compound; case; functional; remark; result
wurtzite AlN doped with 8.33% Lu on the cation sites; (0001) film at +2% biaxial strain, one quasi-random Al44Lu4N48 cell, single domain; r²SCAN+rVV10; not checked against measurements; "33 component of the piezoelectric stress tensor e 2.15 C/m2; 31 component of the piezoelectric stress tensor e -0.55 C/m2; 15 component of the piezoelectric stress tensor e -0.17 C/m2; thin-film piezoelectric stress constant e31,f (clamped) -1.42 C/m2"
wurtzite AlN doped with 33.3% Lu on the cation sites; (0001) film at 0% biaxial strain, one quasi-random Al32Lu16N48 cell, single domain; PBEsol; not checked against measurements; "33 component of the piezoelectric stress tensor e 2.25 C/m2; 31 component of the piezoelectric stress tensor e -0.74 C/m2; 15 component of the piezoelectric stress tensor e -0.31 C/m2; thin-film piezoelectric stress constant e31,f (clamped) -2.10 C/m2"
polar Pca2₁ phase of HfO2 with 3.12 cat.% Ba and compensating vacancies on 1.56% of O sites; (001) film at +2% biaxial strain, one quasi-random Hf31BaO63 cell, single domain, axis 1 the long one and 3 along the polarization as counted from fluorite; LDA; not checked against measurements; "33 component of the piezoelectric stress tensor e -2.03 C/m2; 31 component of the piezoelectric stress tensor e -2.33 C/m2; 32 component of the piezoelectric stress tensor e -1.81 C/m2; 15 component of the piezoelectric stress tensor e -0.47 C/m2; 24 component of the piezoelectric stress tensor e 0.45 C/m2"
polar orthorhombic (Pca21) Hf0.5Zr0.5O2 with Ti on 6.25% of the cation sites; (111) film at 0% biaxial strain, one quasi-random Hf15Zr15Ti2O64 cell, single domain, axis 1 the long one and 3 along the polarization as counted from fluorite; LDA; not checked against measurements; "33 component of the piezoelectric stress tensor e -1.72 C/m2; 31 component of the piezoelectric stress tensor e -1.61 C/m2; 32 component of the piezoelectric stress tensor e -1.72 C/m2; 15 component of the piezoelectric stress tensor e -0.28 C/m2; 24 component of the piezoelectric stress tensor e 0.79 C/m2"
wurtzite Al0.67Sc0.33N with Zn on 4.17% of the cation sites and O on 4.17% of the anion sites; stress-free, one quasi-random Al30Sc16Zn2N46O2 cell, single domain; r²SCAN+rVV10; not checked against measurements; "33 component of the piezoelectric stress tensor e 2.89 C/m2; 31 component of the piezoelectric stress tensor e -0.75 C/m2; 15 component of the piezoelectric stress tensor e -0.24 C/m2; thin-film piezoelectric stress constant e31,f (clamped) -2.75 C/m2"
wurtzite Al0.67Sc0.33N with Ca on 6.25% of the cation sites and compensating vacancies on 2.08% of the N sites; stress-free, one quasi-random Al29Sc16Ca3N47 cell, single domain; PBEsol; not checked against measurements; "33 component of the piezoelectric stress tensor e 2.64 C/m2; 31 component of the piezoelectric stress tensor e -0.64 C/m2; 15 component of the piezoelectric stress tensor e -0.33 C/m2; thin-film piezoelectric stress constant e31,f (clamped) -2.42 C/m2"
polar Pca2₁ phase of ZrO2 with 12.5 cat.% Gd and compensating vacancies on 3.12% of O sites; stress-free, one quasi-random Zr28Gd4O62 cell, single domain, axis 1 the long one and 3 along the polarization as counted from fluorite; HSE06; "not checked against measurements; a more distorted form of the stress-free polar phase is lower"; "33 component of the piezoelectric stress tensor e -0.80 C/m2; 31 component of the piezoelectric stress tensor e -0.72 C/m2; 32 component of the piezoelectric stress tensor e -1.05 C/m2; 15 component of the piezoelectric stress tensor e -0.05 C/m2; 24 component of the piezoelectric stress tensor e 0.73 C/m2"
GaN (wurtzite), Zn content 12.5% and W content 4.17% of cation sites; stress-free, one quasi-random Ga40Zn6W2N48 cell, single domain; r2SCAN; not checked against measurements; "33 component of the piezoelectric stress tensor e 0.70 C/m2; 31 component of the piezoelectric stress tensor e -0.38 C/m2; 15 component of the piezoelectric stress tensor e -0.22 C/m2; thin-film piezoelectric stress constant e31,f (clamped) -0.57 C/m2"
wurtzite Al0.75Sc0.25N doped with 16.7% La on the cation sites; stress-free, one quasi-random Al28Sc12La8N48 cell, single domain; PBEsol; not checked against measurements; "33 component of the piezoelectric stress tensor e 2.16 C/m2; 31 component of the piezoelectric stress tensor e -0.71 C/m2; 15 component of the piezoelectric stress tensor e -0.57 C/m2; thin-film piezoelectric stress constant e31,f (clamped) -1.97 C/m2"
GaN (wurtzite), Zn content 8.33% and Nb content 4.17% of cation sites; stress-free, one quasi-random Ga42Zn4Nb2N48 cell, single domain; LDA; not checked against measurements; "33 component of the piezoelectric stress tensor e 0.91 C/m2; 31 component of the piezoelectric stress tensor e -0.45 C/m2; 15 component of the piezoelectric stress tensor e -0.30 C/m2; thin-film piezoelectric stress constant e31,f (clamped) -0.72 C/m2"
wz-GaN; (0001) film at -2% biaxial strain, single domain; r2SCAN; not checked against measurements; "33 component of the piezoelectric stress tensor e 0.52 C/m2; 31 component of the piezoelectric stress tensor e -0.61 C/m2; 15 component of the piezoelectric stress tensor e -0.39 C/m2; thin-film piezoelectric stress constant e31,f (clamped) -0.73 C/m2"
yttrium- and titanium-doped Pca2_1 Hf0.5Zr0.5O2 with the two dopants on 6.25% and 3.12% of the cation sites respectively and 1.56% of the O sites vacant for charge compensation; stress-free, one quasi-random Zr15Hf14Y2TiO63 cell, single domain, axis 1 the long one and 3 along the polarization as counted from fluorite; HSE06; not checked against measurements; "33 component of the piezoelectric stress tensor e -1.56 C/m2; 31 component of the piezoelectric stress tensor e -2.65 C/m2; 32 component of the piezoelectric stress tensor e -1.88 C/m2; 15 component of the piezoelectric stress tensor e -0.33 C/m2; 24 component of the piezoelectric stress tensor e 0.57 C/m2"